Calculated properties

At the HSE06 on r²SCAN geometries level, a Zn atom (bonded to 4 O and 1 H; to 5 O without the defect; 1.79 Å from the defect) at an O vacancy holding one H (charge +1; as H on metal; the missing O was bonded to 1 In, 1 Ga and 2 Zn; nearest metals Zn at 1.9 Å, Zn at 1.9 Å, In at 2.2 Å, Ga at 2.5 Å and Ga at 3.6 Å) in a-InGaZnO (In:Ga:Zn = 1:4:1) (remark: such values missed their lab check; a learned potential made the glass) shows a ⁶⁷Zn C_Q of -20.1 MHz.

At the r²SCAN on r²SCAN+rVV10 geometries level, the reaction Si-O + HCl → Si-Cl + H-O of one molecule with one Si-O bond in Si40O40N18C10H14 model of amorphous SiOCN with 11 at.% hydrogen (at one 1.66 Å bond picked as typical, with the attacked Si bonded to 2 O, 1 N and 1 C, and the leaving O to 2 Si at an angle of 120° to the bond) (remark: the same calculation in r2SCAN+rVV10 missed its lab check on reaction energies; the glass is a bond-switching model) shows an overall reaction energy from the free gas molecule and guest-free glass to the product (negative if downhill) of 2.33 eV.

According to r²SCAN+rVV10 with HSE06 band edges, Br substituting for Sb (Br_{Sb}) in ordered AlSb0.75As0.25 (space group P-43m, cubic) (an ordered alloy, in the growth that favours it most, with chemical potentials relative to the elements of -1.66 eV for Br and -0.48 eV for Sb) (remark: the defect may not keep this charge in a larger cell; not checked against measurements) has a defect formation energy ΔHD,q (q = -1, EF = EV) of 4.28 eV.

At the RPBE on r²SCAN geometries level, La interstitial in a-Ni60Nb40 (relaxed from the largest voids, mean over sites) (remark: not checked against measurements; a learned potential made the glass; other atoms move most in some hops) shows a solution energy at the saddle point of the lowest-barrier hop, relative to bulk La of 3.39 eV.

According to r²SCAN, Ar at a vacancy trap on the Ni sublattice of Ni2Al3 (space group P-3m1, trigonal) (Ar next to 6 Al and 1 Ni, host Al displaced off the lattice sites) has a lowest of the three local vibrational mode energies of Ar (host atoms fixed) of 13 meV, an Ar LVM energy (middle of 3 modes, fixed host) of 19 meV and a ħω_max of the three Ar modes (fixed host) of 27 meV.

According to LC-ωPBE-D3(BJ)/SMD//B3LYP-D4, the aqueous cleavage of the Si-O bond of Si(OH)2-O in the ring Si(OH)2O(SiH2O)3 (a cluster model of SiO2) by two HF (3 further explicit waters, etchant at 1 mol/L, its parts already together, associative path) (remark: this method missed its lab check) has a Gibbs free energy of the reactant complex relative to the separated reactants at 25 °C of 28.3 kJ/mol, a Gibbs free energy change at 25 °C from the separated reactants to transition state 1 (Si-F bond-forming step) of 56.9 kJ/mol, a Gibbs energy change from the separated reactants to the first intermediate (adduct) at 25 °C of 49.7 kJ/mol, a G(INT2, adduct) − G(separated reactants) at 25 °C of 22.3 kJ/mol, a G(TS3) − G(separated reactants) at 25 °C for Si–O bond breaking with 4 H transfers of 51.8 kJ/mol and a G_rel of the product complex (25 °C, reference: infinitely separated reactants) of 17.1 kJ/mol.

According to ωB97X-D3(BJ), the product complex of the gas-phase ligand exchange Co(Me-amd)2 + AlH3 → CoH(Me-amd) + AlH2(Me-amd) (quartet; Me-amd: N,N'-dimethylacetamidinate) has a length of the Co–N bond that is cleaved in the reaction of 2.02 angstrom, a Mayer bond order for the cobalt–nitrogen bond that undergoes cleavage in the reaction of 0.46, a length of the Al–H bond that is cleaved in the reaction of 4.09 angstrom, a Mayer bond order for the aluminum–hydrogen bond that undergoes cleavage in the reaction of 0.00, a r(Co–H) for the bond made in the reaction of 1.60 angstrom and a Mayer bond order for the cobalt–hydrogen bond established in the course of the reaction of 1.01.

According to optB88-vdW//rev-vdW-DF2, HCOOH* + F* → HCOO* + HF* on Pt(111) (remark: the same calculation in rev-vdW-DF2 missed its lab check; a lower minimum lies just before the saddle; the top lies below the separated reactants or products) has an activation energy relative to the separately adsorbed reactants of -0.35 eV.

At the r²SCAN level, an In atom (bonded to 6 O at 2.12 to 2.26 Å) in amorphous InZnO_x (In/Zn = 2/1) (defect-free, quenched sample 3) (remark: such values missed their lab check, which had only other elements; a learned potential made the glass) shows a quadrupole coupling constant C_Q of ¹¹⁵In of -53 MHz and an EFG tensor asymmetry of 0.17.

At the LC-ωPBE-D3(BJ)/SMD//B3LYP-D4 level, the oxidative attack of H2O2 on the Ge–Ge bond of the SiGe model cluster GeH(GeH3)(SiH3)-GeH3 in aqueous solution (3 further explicit waters, etchant at 1 mol/L, one-step oxidation) (remark: this method missed its lab check) shows a Gibbs free energy of activation from the separated reactants, 2 × Ge–O formed, Ge–Ge and O–O broken, T = 25 °C of 197.5 kJ/mol.

At the r²SCAN+rVV10//rev-vdW-DF2 level, iodine-assisted abstraction Si2H6* + I* → SiH3SiH2* + HI* on Mo(110) precovered with 5.3 I per nm² (1.12 nm² cell) (remark: not checked against measurements; an adsorbed state may be short-lived; only a state on top of the layer, and a chemisorbed one may have been missed; it may split as it lands; the layer rearranges into a higher form than its reference, and a lower one may exist; an adsorbate has partly split) shows a ΔE of reaction with adsorbates at infinite separation of -0.50 eV.

At the r²SCAN molecular dynamics level, the recoil ejection of Cu from the surface of initially adsorbate-free Cu(111) slab with F added at an areal density of 9.1 nm⁻² (kick along the outward normal to the Cu atom, which has 9 Cu-Cu and 2 Cu-F bonds to the surface and lies 1.33 Å below the highest atom, 0.66 nm² cell at 0 K, one trajectory after a recoil of 5.908 eV) (remark: may be off, as the trajectory didn't conserve energy well) shows a spin moment inside the atomic spheres of the copper at 112.27 fs of 0.00 μB, a spin moment inside the atomic spheres of the copper at 135.15 fs of 0.14 μB and a spin moment inside the atomic spheres of the copper at 167.84 fs of 0.23 μB.

According to PBE0-D3(BJ)/SMD//B3LYP-D4, Si-N bond breaking in silicon nitride (modeled by the cluster Si(NH2)F2-N(SiH3)2) by an aqueous etchant of HF plus HCl (3 further explicit waters, etchant at 1 mol/L, its parts already together, associative path) (remark: this method missed its lab check; a structure keeps a stray imaginary mode; probably overstates the barrier, as another protonated group would leave first; ωB97M-V's Si-N barriers are far below those from measured etch rates) has a largest free energy barrier at 25 °C measured from the reactants or any preceding minimum of 30.4 kJ/mol and a common logarithm of the transition-state theory (TST) rate per bond per second with 1 molar pre-associated etchant at 25 °C of 7.5.

At the r²SCAN-D4//ωB97X-D3(BJ) level, the protolytic ligand substitution of TaI5(g) with HN(CH3)2(g) that produces Ta(N(CH3)2)I4(g) and releases HI(g) (remark: the same calculation in ωB97M-V missed its lab check on transition metals' reaction enthalpies) shows an enthalpy change from reactants to products at 298 K of -11.3 kJ/mol.

At the r²SCAN on r²SCAN+rVV10 geometries level, a surface Cl atom (bonded to Ge, and to Al of the adsorbate; 0.1 Å above the adsorbate-free surface's top heavy atom) beside reacted AlMe3 (split into C2H6AlCl (with Cl from the slab, on Cl) and CH3 (on Si)) on Si0.5Ge0.5(100)-2×1 with 1 ML of Cl (one on every dimer atom) (coverage 0.82 per nm²) (remark: one random arrangement of the alloy; other products may be lower) shows a ground-state q_Bader(Cl) of -0.63 e and a final-state partial charge on Cl from Bader analysis, including the charge of the core hole of -0.01 e.

According to DD-r²SCAN, Cu substituting for Al (Cu_{Al}) in rhombohedral LaAlO3 (space group R-3c, rhombohedral) (net spin 0 μB at charge +2 and 1 μB at charge +1) (remark: the spin is unsure) has a (2+/1+) thermodynamic transition level above the valence band edge of 0.40 eV and a (2+/1+) thermodynamic transition level below the conduction band edge of 5.84 eV.

According to harmonic transition-state theory on RPBE//rev-vdW-DF2, the reaction O2* → 2 O* on Ru(10-15) precovered with 0.6 cymene per nm² (1.69 nm² cell, cymene: p-cymene) (remark: the search may have missed a lower arrangement of the layer) has a common logarithm of the rate constant of the back reaction in s⁻¹ per site, at 300 °C and unit coverages of -19.1.

According to rev-vdW-DF2, an ordered monolayer of the phosphonic acid C18H39O3P (R-PO(OH)2 → RPO3H* + ½ H2, R = octadecyl) on bare Ni(111) (remark: not checked against measurements; a small difference, which magnifies errors) has an energy change per molecule added on taking the packing density from 3.21 to 3.85 per nm² (negative if energy is released) of -2.4 eV and an energy change per molecule added on taking the packing density from 3.85 to 4.81 per nm² (negative if energy is released) of -3.0 eV.

At the HSE06-D3(BJ)//r²SCAN+rVV10 level, a neutral S atom on Si's site in clean Si(001)-(2×1) capped with a single atomic layer of P (2.36 nm² cell) (remark: r2SCAN+rVV10 missed its lab check; its electronic state is in doubt; may include the trapping of the dopant's carrier) shows an E(layer 3, under a dimer row) − E(layer 9) of -0.40 eV, a segregation energy from layer 9 to layer 4 (beneath a dimer row), negative if favorable of -0.22 eV and a segregation energy from the ninth to the sixth atomic layer, negative if favourable of -0.07 eV.

At the RPBE//rev-vdW-DF2 level, the Si2H6* → SiH3SiH2* + H* step on Si-terminated NbSi2(10-12) at a CH3 precoverage of 7.8 nm⁻² (1.53 nm² cell) (remark: the surface itself rearranges; the layer rearranges into a higher form than its reference, and a lower one may exist; may include a further rebuilding of the surface; only an estimate, as no saddle converged; it binds differently on the clean surface) shows a transition-state destabilization relative to the clean surface, both energies referenced to the gas (positive = less stable) of 1.20 eV.

According to one-shot HSE06 on r²SCAN+rVV10 orbitals and geometries, a free-standing (0001) film of 7 cation layers cut from wurtzite (P63mc) GaN (2×2 cell, with 3 × (OH⁻ added on the positive face and H⁺ added on the negative face), doped with 1 Al for Ga per 35 Å² cell, dopants in the middle layers) (remark: not checked against measurements; sensitive to the arrangement of H; the k-mesh can miss a band edge) has an IP of the P+ surface of 5.71 eV, an ionisation energy at the polarisation's negative face of 4.70 eV, a χ (P⁺ surface) of 2.62 eV, an electron affinity (negative polarization face) of 1.61 eV and a computed band-gap energy (counting any surface states) of 3.09 eV.

At the binary-encounter-Bethe (BEB) theory on G0W0 levels//ωB97X-D3(BJ) level, gaseous SnCl2(OiPr) (name: dichloro(isopropoxo)tin) (remark: not checked against measurements) shows an electron-impact total ionization cross section (TICS) at 70 eV of 20.9 Å², an electron-impact total ionization cross section (TICS) at 100 eV of 20.2 Å², an electron-impact total ionization cross section (TICS) at 200 eV of 15.7 Å², an electron-impact total ionization cross section (TICS) at 500 eV of 9.10 Å² and an electron-impact total ionization cross section (TICS) at 1000 eV of 5.48 Å².

At the binary-encounter-Bethe (BEB) theory on G0W0 levels//ωB97X-D3(BJ) level, gaseous IrCl4 (name: iridium tetrachloride) (remark: not checked against measurements) shows a kiz (Maxwellian, Te = 2 eV) of 3.7e-16 m³/s, a kiz (Maxwellian, Te = 3 eV) of 3.6e-15 m³/s, a kiz (Maxwellian, Te = 5 eV) of 2.6e-14 m³/s and a kiz (Maxwellian, Te = 10 eV) of 1.4e-13 m³/s.

At the ωB97X-D3(BJ) level, the gas-phase reaction Sn(OH)2Cl2 + H2O → Sn(OH)3Cl + HCl shows a reacting Sn-Cl bond length in reactant 1 of 2.29 angstrom, a MBO of the reacting Sn–Cl bond in reactant 1 of 1.01, a Hirshfeld atomic charge on tin in reactant 1 of 0.70 e, a d(H–O) of the reacting bond in the second reactant of 0.96 angstrom and a second-reactant Mayer bond order for the H–O bond that undergoes reaction of 1.00.

According to HSE06 ΔSCF on r²SCAN+rVV10 geometries, an N atom (in a molecule with no bond to the surface; bonded to 2 C and Si; accepting an H bond from O; one of 2 alike) of intact adsorbed SiH2(NMe2)2 on α-cristobalite SiO2(101) surface with 4.9 single silanol groups per nm² (coverage 0.61 per nm²) (remark: not checked against measurements) has a core-level N 1s binding-energy shift (relative to N bonded to 2 C and Si in gaseous SiH2(NMe2)2) of 0.69 eV.

At the r²SCAN+rVV10 level, Sr-substituted m-phase ZrO2 (P21/c) with a Sr cation fraction of 6.25% and a compensating O-vacancy fraction of 3.12% (clamped to the polar phase's (111) plane at +2% biaxial strain, in its own lowest orientation, one quasi-random Zr30Sr2O62 cell) shows an in-plane film stress, averaged over the two in-plane directions (tensile > 0) of -1.8 GPa.

According to r²SCAN, Cr on Ga's site in CuAu-I ordered InGaAs2 (space group P-4m2) (net spin 3 μB at charge 0 and 4 μB at charge -1) (remark: one charge would lose its carrier to a band) has a mass-weighted structural difference ΔQ = (Σ mi ΔR_i²)^½ between charge states 0 and -1 of 2.85 amu^½ Å and a largest atomic displacement between the 0 and -1 charge states of 0.13 angstrom.

According to transition-state theory on PBEsol with r²SCAN+rVV10's prefactor, an isolated Zn adatom on Os(0001) (remark: the same calculation in r2SCAN+rVV10 missed its lab check on barriers) has a hopping rate per path in the easiest direction at 25 °C of 1.3e+10 s⁻¹ and a hopping rate per path in the easiest direction at 100 °C of 3.5e+10 s⁻¹.

According to optB88-vdW on rev-vdW-DF2 geometries, an ordered monolayer of the thiol C2H6S (R-SH → RS* + H*, R = ethyl, H* on a surface anion) on bare rutile TiO2(110) (2.61 molecules per nm², 1 per cell) (remark: not checked against measurements; sensitive to the slab's thickness; protons moved, so the layer isn't quite the equation's product) has a ΔE_rxn per molecule (vs uncoated surface + gas, negative if favourable) of -1.19 eV.

At the LAK on r²SCAN+rVV10 geometries level, substitutionally V-doped HfS2 (P-3m1, 4.17% of Hf sites, 6.2×10²⁰ cm⁻³) (bulk layered crystal, periodic array of neutral dopants, at the undoped r2SCAN+rVV10 lattice, no spin-orbit coupling) (remark: not checked against measurements) shows a computed mean energy of the 2nd-lowest spin-majority impurity band within the band gap above the VB edge of 0.82 eV, a computed E − EV at the bottom of the second-lowest majority-spin in-gap impurity band of 0.78 eV, a computed upper edge of the second-lowest majority-channel impurity band within the gap, above the valence-band edge of 0.83 eV, an occupation fraction of the 2nd-lowest majority-spin gap-state band of 0.0 %, a second-lowest majority-spin in-gap impurity-band weight on V of 80 % and a projected weight on the vanadium dopant's neighbours of the second-lowest majority-spin impurity band in the band gap of 9 %.

According to G0W0@ωB97X-D3(BJ)//ωB97X-D3(BJ), gaseous InMe(SiMe3) (name: methyl(trimethylsilyl)indium) (remark: not checked against measurements) has an ionisation energy of occupied level 1, counted from the highest, degenerate levels grouped of 6.4 eV, an ionisation energy of occupied level 2, counted from the highest, degenerate levels grouped of 8.2 eV, an ionisation energy of occupied level 3, counted from the highest, degenerate levels grouped of 8.7 eV, an ionisation energy of occupied level 4, counted from the highest, degenerate levels grouped of 10.9 eV, an ionisation energy of occupied level 5, counted from the highest, degenerate levels grouped of 11.6 eV and an ionisation energy of occupied level 6, counted from the highest, degenerate levels grouped of 12.2 eV.

At the B3LYP-D4/C-PCM level, the intermediate state in Sc-N bond cleavage by H3PO4(aq) in ScN modeled as the cluster Sc(OH)F(H2O)-NHSc(OH)2(H2O) (3 further explicit waters, etchant at 1 mol/L, a path on which the metal first binds the new group; at this point: with the bond whole and a new group other than water on the metal) shows a Sc(central)–N(leaving) bond length of 2.173 angstrom.